Simulation summary

Within hybrid DFT (HSE06), P on Se's site in alpha-GeSe (Pnma) is found to have a closest phosphorus–germanium distance, charge state -1 of 2.41 Å and a Δr(P) from the lattice site, q = -1 of 0.13 Å.
Within DD-RSH-CAM, phosphorus replacing oxygen in rutile GeO₂ is found to have a closest phosphorus–germanium distance, charge state -1 of 2.12 Å and a Δr(P) from the lattice site, q = -1 of 0.51 Å.
Phosphorus replacing selenium in cristobalite-like GeSe₂ (I-42d) was studied in r2SCAN+rVV10, where its closest phosphorus–germanium distance, charge state +1 equals 2.29 Å, its Δr(P) from the lattice site, q = +1 equals 0.91 Å, its closest phosphorus–germanium distance, charge state 0 equals 2.32 Å, its Δr(P) from the lattice site, q = 0 equals 0.22 Å, its closest phosphorus–germanium distance, charge state -1 equals 2.25 Å and its Δr(P) from the lattice site, q = -1 equals 0.08 Å.